Computed values

Compound	System	Theory	e²qQ/h for ¹¹B [MHz]	net unpaired spin inside the atomic Voronoi polyhedron [electrons]
hexagonal boron nitride	oxygen substitutional on nitrogen, at the measured lattice, charge 0, spin 1/2, about Cs symmetry, nucleus: B with 2 N at 1.47 Å and 1 O at 1.61 Å, with the most spin	r2SCAN on HSE06 geometries	2.75	0.608